DFT results

* trigonal PbMn2SeTe2 (P3m1): HLE17 (remark: not the ground state) magnetic moment per atom 1.67 μ_B/atom